[transition-state theory on PBE0-D3(BJ) on r²SCAN+rVV10 geometries] bond-switching model of amorphous SiO2 at normal density, one H2 molecule (remark: the same calculation in r2SCAN+rVV10 missed its lab check on average over such films; the glass is a bond-switching model; uncertain by an order of magnitude or more; this model of silica is too open, and so too permeable; in some cells what the saddle joins is unconfirmed): 5-cell median of log₁₀ permeability at 25 °C in the dilute limit, with permeability in mol·m/(m²·s·Pa) = -16.5, 5-cell median of log₁₀ permeability at 200 °C in the dilute limit, with permeability in mol·m/(m²·s·Pa) = -15.2, 5-cell median of log₁₀ permeability at 400 °C in the dilute limit, with permeability in mol·m/(m²·s·Pa) = -14.5, 5-cell median of log₁₀ permeability at 900 °C in the dilute limit, with permeability in mol·m/(m²·s·Pa) = -13.7